crystal & space group & functional & bulk modulus K [GPa] \\
\hline
Pd8Cd & I4/mmm & GFN1-xTB (tight binding) & 120 \\
C15 Fe$_{2}$Hf & #227 & GGA-PBEsol & 184 \\
PtCoAl & P-62m & r²SCAN & 175 \\
Hf$_{2}$N$_{2}$Se & #71 & GGA-PBEsol & 137 \\
vacancy-ordered double perovskite rubidium hexachlorostannate & - & GGA-PBEsol & 14 \\
YTiZr6 & P-6m2 & MACE-MPA-0 (machine-learned potential) & 83 \\
Ta$_{2}$MgB$_{6}$ & #191 & r²SCAN & 266 \\
Sc2CS & P-4m2 & PET-OMat-S (machine-learned potential) & 86 \\
W$_{6}$NbTa & #65 & PET-OMat-S (machine-learned potential) & 265 \\
Y3Ni4As4 & Immm & GGA-PBEsol & 126 \\
Ga$_{2}$Cu$_{3}$ & #164 & PET-MAD-S 1.6 (machine-learned potential) & 111 \\
3R-copper scandium oxide & - & B3LYP & 140 \\
Al$_{2}$PtEu & #166 & r²SCAN & 72 \\
FeGa$_{3}$La$_{4}$O$_{12}$ & #2 & GGA-PBEsol & 172 \\
Co5PtCu & I4mm & EAM (force field) & 171 \\
BiAg$_{3}$Rb$_{2}$CsSb & #160 & r²SCAN & 18 \\